First-principles data

wurtzite AlN with Zn on 8.33% of the cation sites and Ta on 4.17% of the cation sites, stress-free, one quasi-random Al42Zn4Ta2N48 cell | HSE06 | static relative permittivity εr normal to c at constant strain 8.29 | static dielectric constant along c at fixed strain 9.94